We ran harmonic transition-state theory on rev-vdW-DF2 on the surface reaction CHCC(C)CHCHC(ads) + O(ads) → CCHCHC(C)CC(ads) + OH(ads) on Ir(211) (remark: this method missed its lab check on barriers) and found that its log10 of the forward rate constant in s⁻¹ (200 °C, per site at unit coverages) is -3.6, its log10 of the forward rate constant in s⁻¹ (300 °C, per site at unit coverages) is -0.7, its log10 of the forward rate constant in s⁻¹ (400 °C, per site at unit coverages) is 1.3 and its log10 of the backward rate constant in s⁻¹ (300 °C, per site at unit coverages) is 1.9.
We ran r²SCAN + Boltzmann transport on the Al-terminated (100) surface of CsCl-type NiAl with one O adatom per supercell (lateral cell area of 131 Å²) (remark: this method missed its lab check on pure metals) and found that its diffuseness 1 - p of electron scattering (share of drift momentum lost, 0 if specular) is 0.236, its added resistivity times thickness per surface of a thick film is 2.68 μΩ cm nm, its diffuse-scattering cross-section per defect is 28.0 Å² and its rise in resistivity times thickness over the clean surface's, scaled to one defect per nm² is 3.18 μΩ cm nm.
We ran rev-vdW-DF2//r²SCAN+rVV10 on the reaction Ru(tmm)(CO)3 → Ru(tmm)(CO)2* + CO* (Ru(tmm)(CO)3 = tricarbonyl(trimethylenemethane)ruthenium) at a full inhibitor layer of methanesulfonic acid (bound by MeSO3H → CH3SO3* + ½ H2; 5.4 per nm²) on bare (111) face of copper (surface cell area 1.48 nm²) (remark: not checked against measurements; a surface atom is drawn up, over an unknown barrier; the inhibitors move aside, over an unknown barrier; the reference layer relaxed to a lower form) and found that its reaction energy (from the separated reactants to the adsorbed products) is 1.26 eV.
When a free-standing (111) film of 5 cation layers cut from polar orthorhombic (Pca21) ZrO2 (polar axis c, with 4 H2O taken up on each face per 46 Å² cell) is calculated with r²SCAN+rVV10 (remark: not checked against measurements), the polar displacement in the film's middle as a share of the bulk's (along the bulk's direction) is 71 %, the polar displacement of the cations relative to the anions in the film's middle (in-plane magnitude) is 0.209 Å and the polar displacement of the cations relative to the anions in the film's middle (toward the positive face) is 0.063 Å.